Computed values

According to G0W0@ωB97X-D3(BJ)//ωB97X-D3(BJ), gaseous ZnCl(NEt2) (name: chloro(diethylamido)zinc) has a negative of the energy of occupied level 1 relative to vacuum, counted from the highest, degenerate levels grouped of 8.2 eV.
According to G0W0@ωB97X-D3(BJ)//ωB97X-D3(BJ), gaseous GaCl2(StBu) (name: (tert-butanethiolato)dichlorogallium) has a negative of the energy of occupied level 1 relative to vacuum, counted from the highest, degenerate levels grouped of 9.7 eV.
According to G0W0@ωB97X-D3(BJ)//ωB97X-D3(BJ), gaseous Si(SiMe3)F2 (name: difluoro(trimethylsilyl)silicon) (remark: not checked against measurements) has a negative of the energy of occupied level 1 relative to vacuum, counted from the highest, degenerate levels grouped of 8.1 eV, a negative of the energy of occupied level 2 relative to vacuum, counted from the highest, degenerate levels grouped of 10.8 eV, a negative of the energy of occupied level 3 relative to vacuum, counted from the highest, degenerate levels grouped of 11.5 eV, a negative of the energy of occupied level 4 relative to vacuum, counted from the highest, degenerate levels grouped of 11.7 eV, a negative of the energy of occupied level 5 relative to vacuum, counted from the highest, degenerate levels grouped of 14.0 eV and a negative of the energy of occupied level 6 relative to vacuum, counted from the highest, degenerate levels grouped of 14.3 eV.
At the G0W0@ωB97X-D3(BJ)//ωB97X-D3(BJ) level, gaseous Si(OH)(OMe)2 (name: hydroxodimethoxosilicon) (remark: not checked against measurements) shows a negative of the energy of occupied level 1 relative to vacuum, counted from the highest, degenerate levels grouped of 8.1 eV, a negative of the energy of occupied level 2 relative to vacuum, counted from the highest, degenerate levels grouped of 11.1 eV, a negative of the energy of occupied level 3 relative to vacuum, counted from the highest, degenerate levels grouped of 11.6 eV, a negative of the energy of occupied level 4 relative to vacuum, counted from the highest, degenerate levels grouped of 12.0 eV, a negative of the energy of occupied level 5 relative to vacuum, counted from the highest, degenerate levels grouped of 12.2 eV and a negative of the energy of occupied level 6 relative to vacuum, counted from the highest, degenerate levels grouped of 12.9 eV.
According to G0W0@ωB97X-D3(BJ)//ωB97X-D3(BJ), gaseous CrCl (name: chromium monochloride) (remark: not checked against measurements) has a negative of the energy of occupied level 1 relative to vacuum, counted from the highest, degenerate levels grouped of 8.1 eV, a negative of the energy of occupied level 2 relative to vacuum, counted from the highest, degenerate levels grouped of 8.7 eV, a negative of the energy of occupied level 3 relative to vacuum, counted from the highest, degenerate levels grouped of 9.2 eV, a negative of the energy of occupied level 4 relative to vacuum, counted from the highest, degenerate levels grouped of 10.4 eV, a negative of the energy of occupied level 5 relative to vacuum, counted from the highest, degenerate levels grouped of 10.9 eV and a negative of the energy of occupied level 6 relative to vacuum, counted from the highest, degenerate levels grouped of 11.3 eV.
According to G0W0@ωB97X-D3(BJ)//ωB97X-D3(BJ), gaseous GeMe3(OAc) (name: (acetato)trimethylgermane) has a negative of the energy of occupied level 1 relative to vacuum, counted from the highest, degenerate levels grouped of 10.2 eV, a negative of the energy of occupied level 2 relative to vacuum, counted from the highest, degenerate levels grouped of 10.6 eV, a negative of the energy of occupied level 3 relative to vacuum, counted from the highest, degenerate levels grouped of 10.8 eV, a negative of the energy of occupied level 4 relative to vacuum, counted from the highest, degenerate levels grouped of 11.5 eV, a negative of the energy of occupied level 5 relative to vacuum, counted from the highest, degenerate levels grouped of 11.8 eV and a negative of the energy of occupied level 6 relative to vacuum, counted from the highest, degenerate levels grouped of 13.5 eV.
At the G0W0@ωB97X-D3(BJ)//ωB97X-D3(BJ) level, gaseous CoBr3 (name: cobalt tribromide) (remark: not checked against measurements) shows a negative of the energy of occupied level 1 relative to vacuum, counted from the highest, degenerate levels grouped of 10.3 eV, a negative of the energy of occupied level 2 relative to vacuum, counted from the highest, degenerate levels grouped of 10.8 eV, a negative of the energy of occupied level 3 relative to vacuum, counted from the highest, degenerate levels grouped of 11.1 eV, a negative of the energy of occupied level 4 relative to vacuum, counted from the highest, degenerate levels grouped of 11.2 eV, a negative of the energy of occupied level 5 relative to vacuum, counted from the highest, degenerate levels grouped of 11.3 eV and a negative of the energy of occupied level 6 relative to vacuum, counted from the highest, degenerate levels grouped of 11.3 eV.
According to G0W0@ωB97X-D3(BJ)//ωB97X-D3(BJ), gaseous Ni(NMe2)2 (name: bis(dimethylamido)nickel) (remark: not checked against measurements; a ground state's spin is unsure) has a negative of the energy of occupied level 1 relative to vacuum, counted from the highest, degenerate levels grouped of 7.3 eV, a negative of the energy of occupied level 2 relative to vacuum, counted from the highest, degenerate levels grouped of 7.4 eV, a negative of the energy of occupied level 3 relative to vacuum, counted from the highest, degenerate levels grouped of 8.4 eV, a negative of the energy of occupied level 4 relative to vacuum, counted from the highest, degenerate levels grouped of 8.6 eV, a negative of the energy of occupied level 5 relative to vacuum, counted from the highest, degenerate levels grouped of 9.0 eV and a negative of the energy of occupied level 6 relative to vacuum, counted from the highest, degenerate levels grouped of 9.7 eV.
According to G0W0@ωB97X-D3(BJ)//ωB97X-D3(BJ), gaseous WO(NMe2) (name: (dimethylamido)oxotungsten) (remark: not checked against measurements) has a negative of the energy of occupied level 1 relative to vacuum, counted from the highest, degenerate levels grouped of 7.7 eV, a negative of the energy of occupied level 2 relative to vacuum, counted from the highest, degenerate levels grouped of 7.9 eV, a negative of the energy of occupied level 3 relative to vacuum, counted from the highest, degenerate levels grouped of 8.5 eV, a negative of the energy of occupied level 4 relative to vacuum, counted from the highest, degenerate levels grouped of 9.5 eV, a negative of the energy of occupied level 5 relative to vacuum, counted from the highest, degenerate levels grouped of 9.9 eV and a negative of the energy of occupied level 6 relative to vacuum, counted from the highest, degenerate levels grouped of 11.1 eV.
According to G0W0@ωB97X-D3(BJ)//ωB97X-D3(BJ), gaseous SiF2(NHtBu) (name: (tert-butylamido)difluorosilicon) (remark: not checked against measurements) has a negative of the energy of occupied level 1 relative to vacuum, counted from the highest, degenerate levels grouped of 8.6 eV, a negative of the energy of occupied level 2 relative to vacuum, counted from the highest, degenerate levels grouped of 9.9 eV, a negative of the energy of occupied level 3 relative to vacuum, counted from the highest, degenerate levels grouped of 10.5 eV, a negative of the energy of occupied level 4 relative to vacuum, counted from the highest, degenerate levels grouped of 12.2 eV, a negative of the energy of occupied level 5 relative to vacuum, counted from the highest, degenerate levels grouped of 12.6 eV and a negative of the energy of occupied level 6 relative to vacuum, counted from the highest, degenerate levels grouped of 13.3 eV.
At the G0W0@ωB97X-D3(BJ)//ωB97X-D3(BJ) level, gaseous SiHClBr2 (name: dibromochlorosilane) shows a negative of the energy of occupied level 1 relative to vacuum, counted from the highest, degenerate levels grouped of 11.1 eV, a negative of the energy of occupied level 2 relative to vacuum, counted from the highest, degenerate levels grouped of 11.4 eV, a negative of the energy of occupied level 3 relative to vacuum, counted from the highest, degenerate levels grouped of 11.8 eV, a negative of the energy of occupied level 4 relative to vacuum, counted from the highest, degenerate levels grouped of 12.5 eV, a negative of the energy of occupied level 5 relative to vacuum, counted from the highest, degenerate levels grouped of 14.2 eV and a negative of the energy of occupied level 6 relative to vacuum, counted from the highest, degenerate levels grouped of 14.7 eV.
According to G0W0@ωB97X-D3(BJ)//ωB97X-D3(BJ), gaseous FeI2(CO)3 (name: tricarbonyldiiodoiron) (remark: not checked against measurements; a ground state's spin is unsure) has a negative of the energy of occupied level 1 relative to vacuum, counted from the highest, degenerate levels grouped of 8.6 eV, a negative of the energy of occupied level 2 relative to vacuum, counted from the highest, degenerate levels grouped of 9.1 eV, a negative of the energy of occupied level 3 relative to vacuum, counted from the highest, degenerate levels grouped of 9.2 eV, a negative of the energy of occupied level 4 relative to vacuum, counted from the highest, degenerate levels grouped of 9.2 eV, a negative of the energy of occupied level 5 relative to vacuum, counted from the highest, degenerate levels grouped of 9.3 eV and a negative of the energy of occupied level 6 relative to vacuum, counted from the highest, degenerate levels grouped of 9.5 eV.
At the G0W0@ωB97X-D3(BJ)//ωB97X-D3(BJ) level, gaseous Sb(SH)3 (name: tris(sulfanyl)antimony) shows a negative of the energy of occupied level 1 relative to vacuum, counted from the highest, degenerate levels grouped of 9.2 eV.
At the G0W0@ωB97X-D3(BJ)//ωB97X-D3(BJ) level, gaseous ZnMeCl (name: chloro(methyl)zinc) shows a negative of the energy of occupied level 1 relative to vacuum, counted from the highest, degenerate levels grouped of 11.0 eV.
At the G0W0@ωB97X-D3(BJ)//ωB97X-D3(BJ) level, gaseous InH(NMe2) (name: (dimethylamido)hydridoindium) (remark: not checked against measurements) shows a negative of the energy of occupied level 1 relative to vacuum, counted from the highest, degenerate levels grouped of 7.8 eV, a negative of the energy of occupied level 2 relative to vacuum, counted from the highest, degenerate levels grouped of 8.0 eV, a negative of the energy of occupied level 3 relative to vacuum, counted from the highest, degenerate levels grouped of 10.3 eV, a negative of the energy of occupied level 4 relative to vacuum, counted from the highest, degenerate levels grouped of 10.9 eV, a negative of the energy of occupied level 5 relative to vacuum, counted from the highest, degenerate levels grouped of 12.8 eV and a negative of the energy of occupied level 6 relative to vacuum, counted from the highest, degenerate levels grouped of 12.8 eV.
At the G0W0@ωB97X-D3(BJ)//ωB97X-D3(BJ) level, gaseous Fe(OH) (name: hydroxoiron) (remark: not checked against measurements; a ground state's spin is unsure) shows a negative of the energy of occupied level 1 relative to vacuum, counted from the highest, degenerate levels grouped of 7.6 eV, a negative of the energy of occupied level 2 relative to vacuum, counted from the highest, degenerate levels grouped of 9.5 eV, a negative of the energy of occupied level 3 relative to vacuum, counted from the highest, degenerate levels grouped of 10.9 eV, a negative of the energy of occupied level 4 relative to vacuum, counted from the highest, degenerate levels grouped of 11.1 eV, a negative of the energy of occupied level 5 relative to vacuum, counted from the highest, degenerate levels grouped of 11.2 eV and a negative of the energy of occupied level 6 relative to vacuum, counted from the highest, degenerate levels grouped of 11.5 eV.